Simulation summary

Formula  Space group  Case  Functional  Remark  Result
amorphous InGaZnO_x (In/Ga/Zn molar ratio 1/3/6)  -  O atom (bonded to 2 In, 1 Ga and 1 Zn at 2.04 to 2.24 Å), quenched sample no. 6, free of defects  HSE06 on r²SCAN geometries  such values missed their lab check; a learned potential made the glass  ¹⁷O quadrupolar coupling constant C_Q 2.61 MHz
aqueous scission of the silicon–germanium bond in Si(OH)3-GeH3 (a molecular model for SiGe) by HF in the presence of H3O⁺  -  associative route in 1 M pre-associated etchant with 3 extra explicit solvent waters  ωB97M-V/SMD//B3LYP-D4  this method missed its lab check; the change with temperature is unreliable; ωB97M-V's barriers for Ge and SiGe are far above those from measured etch rates  Gibbs energy of activation at 80 °C taken as the largest increase from the reactants or any preceding minimum 83.6 kJ/mol; log10 k (Eyring, per bond, k in s⁻¹, 80 °C, 1 M preassociated etchant) 0.5
bimolecular oxidative-addition reaction between MoCl4(g) and GeH4(g) producing MoH(GeH3)Cl4(g)  -  -  ωB97X-D3(BJ)  -  partial charge on the product's molybdenum atom (Hirshfeld scheme) 0.57 e
exchange reaction RhHCl2(g) + AlH3(g) → RhH2Cl(g) + AlH2Cl(g)  -  -  PW6B95-D3(BJ)//ωB97X-D3(BJ)  not checked against measurements  ΔH_r(T = 298 K) -130.4 kJ/mol
gaseous BMe2(SiMe3)  -  name: dimethyl(trimethylsilyl)borane  CCSD(T)//ωB97X-D3(BJ)  not checked against measurements  IP_vert 8.97 eV; IP_ad 8.03 eV
single interstitial Ta atom in a-Si3N4  -  defect charge +4, energetically preferred site of each cell, arithmetic mean over cells  r2SCAN meta-GGA  a learned potential made the glass; the guest binds to a flaw of the glass in some cells  net atomic charge of Ta from Bader analysis 2.42 e; net magnetic moment (spin) 1 Bohr magnetons
HfZrO4 (hafnium zirconate)  Pc, monoclinic  (Mg(Hf)–Ti(Hf)) defect complex, polar orthorhombic phase, Hf and Zr in alternate (001) planes, charge -1, spin 1/2, about C1 symmetry, nucleus: Mg with 6 O at 2.08 to 2.34 Å, part of the defect, 2.1 Å from the atom with the most spin  DD-PBE0 on HSE06 geometries  this charge is never the stable one; the isotropic part lacks core polarization  isotropic hyperfine constant a(²⁵Mg) 2.80 MHz; b(²⁵Mg) = (A∥ − a)/2 -0.25 MHz
intermediate in the aqueous oxidation of the Si-Si bond of Si(NH2)3-SiH3 (a cluster model of silicon-rich nitride) by peracetic acid  -  3 further explicit waters, etchant at 1 mol/L, multistep oxidation; at this point: adduct  B3LYP-D4/C-PCM  -  Si–Si distance to the leaving group 2.372 Å; length of the new Si-O bond 1.817 Å; bond angle between the newly attached and departing groups 83 °